DFT results

We ran r2SCAN meta-GGA on TlHf₂ZrS₆(0 0 1) surface (space group C2/m) (alternative slab cut) and found that its surface energy is 0.1 J/m².

We ran r2SCAN meta-GGA on the (10-12) surface of PrAuSi (space group P63/mmc) and found that its surface energy is 1.1 J/m².

We ran r2SCAN+rVV10 on MgInF₃(1 0 0) surface (space group Pm3̄m) (alternative slab cut) and found that its surface energy is 0.5 J/m².

When the (210) surface of PtBe (space group Pm-3m) is calculated with r2SCAN meta-GGA, the surface energy is 1.8 J/m².

We ran r2SCAN meta-GGA on K₂BeO₂(1 0 0) surface (space group P2₁/c) and found that its surface energy is 0.4 J/m².

When RaHfS₃(2 1 0) surface (space group Pm3̄m) is calculated with r2SCAN+rVV10, the surface energy is 0.9 J/m².

When CsBaPd₄As₄(0 0 1) surface (space group P4/mmm) is calculated with r2SCAN meta-GGA, the surface energy is 0.3 J/m².

We ran r2SCAN meta-GGA on AcPt₂Si₂(2 0 1̄) surface (space group C2/m) and found that its surface energy is 1.1 J/m².

When the (10-10) surface of Hf2PdPt5 (space group P-62m) is calculated with r2SCAN meta-GGA, the surface energy is 2.2 J/m².

We ran r2SCAN+rVV10 on Na₃TaI₂F₆(1 0 1) surface (space group P1̄) (remark: perhaps lowered by a distortion) and found that its surface energy is 0.2 J/m².

When BaMg₂Pt(0 4 1) surface (space group Cmcm) is calculated with r2SCAN+rVV10, the surface energy is 0.8 J/m².

We ran r2SCAN meta-GGA on the (111) surface of Pd8P (space group Pnma) and found that its surface energy is 1.5 J/m².

When NiAs-type PtPb(101̄0) surface is calculated with DFT (PBE), the surface energy is 0.6 J/m².

We ran r2SCAN meta-GGA on Ba₂PtAg(1 0 0) surface (space group P2₁/m) and found that its surface energy is 0.6 J/m².

We ran r2SCAN+rVV10 on TaNBr₂(0 1 0) surface (space group Imm2) and found that its surface energy is 0.1 J/m².

When VMo₄B₂As(0 0 1) surface (space group I4/mcm) is calculated with r2SCAN+rVV10, the surface energy is 2.4 J/m².